LaIrGe2Si (space group I4mm, tetragonal), (100) surface plane, thickness t = 4.4 Å | DFT-HSE06 (remark: doubtful: it includes the strain energy of another functional's geometry) | surface energy per unit area 1.25 J m-2
MgCdZn2Te4 (space group Cm, monoclinic) | DFT-PBEsol | volume 30.8 Å3/atom
Ag2ZnAsS4 (space group I-4), Si substituting for As, 1 in 4 | DFT-PBEsol | DOS near EF (about ±0.4 eV) 0.235 states/eV per atom
KBiSSe (space group R3m, rhombohedral), (11-20) surface plane, thickness t = 4.2 Å | DFT-HSE06 | calculated min. direct gap 3.000 eV
Ta5Ru (space group P4/mmm, tetragonal), (110) surface plane, thickness t = 4.5 Å | DFT-r2SCAN | surface energy per unit area 2.74 J m-2
ordered Zr0.25Ti0.75Te2 (space group R-3m, rhombohedral) | mTASK | DOS near EF (about ±0.4 eV) 0.288 states/eV per atom
CuHg2AlS4 (space group I-4, tetragonal) | SCAN | electron band mass 0.10 m0
Pd3RhNi4As2P2 (space group I4mm, tetragonal) | DFT-PBEsol | incompressibility 192 GPa
Ba2Ag4Sn2SeS5Te2 (space group P1, triclinic) | DFT-r2SCAN | electron band mass 0.41 m0
Sr2Pt4Zn3In (space group P-4m2, tetragonal), Tl-on-In substitution, 1/4 substitution | rMS-RPBEl | DOS near EF (about ±0.4 eV) 0.351 states/eV per atom
Fe5Al4Si (space group P4/mmm, tetragonal) | DFT-PBEsol | lowest q = 0 optical phonon frequency ν_opt (minus sign if imaginary) 113.8 1/cm
CoPdNi2 (space group P4/mmm, tetragonal) | DFT-r2SCAN | lattice parameter along the a axis 2.585 Å | unit-cell parameter c 7.038 Å